{"formula": "perovskite Ti₃AlC", "case": "biaxially strained by -1.2% in the (001) plane", "xc": "DFT-PBEsol", "calculated Eg [eV]": 0.00}
{"formula": "Ca2OS", "sg": "R-3m", "xc": "DFT (LDA)", "incompressibility [GPa]": 88}
{"formula": "La₂Ag₃Ga", "sg": "Cm", "xc": "DFT-PBEsol", "formation enthalpy [eV atom⁻¹]": -0.39}
{"formula": "ordered Ga₀.₅Al₀.₅N", "sg": "P4̄m2", "case": "+1.6% biaxial (001) strain at constant perpendicular cell length", "xc": "DFT-HSE06", "calculated lowest direct band-gap energy E_dir [eV]": 3.873, "strain energy [meV/atom]": 7.680, "mean in-plane stress (negative in compression) [GPa]": 6.829}
{"formula": "CdZn2S2Se", "sg": "I-4m2", "case": "at 3 GPa", "xc": "DFT-r2SCAN", "volume per atom [Å^3/atom]": 21.6}
{"formula": "ScZnInO₄", "sg": "Imma", "xc": "DFT-r2SCAN", "remark": "without LO-TO splitting", "maximum zone-center phonon frequency (no LO-TO splitting) [cm⁻¹]": 615}
{"formula": "LaAu₄In", "sg": "F4̄3m", "xc": "DFT-HSE06", "volume per atom [Å^3/atom]": 21.2}
{"formula": "BaSbAs", "sg": "Amm2", "xc": "rMS-RPBEl", "remark": "doubtful", "mean density of states in a window of roughly ±0.2 eV centred on EF [states/eV per atom]": 0.283}